Computed values

| Compound | Symmetry | Theory | Average distance from the P site to its 2 nearest neighbors [Å] |
|---|---|---|---|
| monoclinic Li2P3 (lithium phosphide) | C2/m, no. 12 | PBE+D3(BJ) | 2.193 |